| Compound | Symmetry | Case | Functional | Result |
|---|---|---|---|---|
| Zr-Ni-Zn compound ZrNi₄Zn | F-43m, #216 | +1.6% axial strain in the [001] direction | SevenNet-0 (machine-learned potential) | ΔE vs. the undeformed cell 1.125 meV atom⁻¹; tension-positive uniaxial stress 1.748 GPa |
| Sb₂S₃ | P6₁, #169 | under 2 GPa pressure | DFT (LDA) | conduction-band effective mass 0.81 m0 |
| Ru-Ir-Co compound RuIrCo | Imm2, #44 | -0.8% axial strain in the [001] direction | PET-OMat-S (machine-learned potential) | volume per atom 12.9 Å³ per atom |
| titanium tin sulfide TiSnS₄ | P-3m1, #164 | - | GW (G0W0@PBE) | calculated lowest direct band-gap energy E_dir 1.596 eV |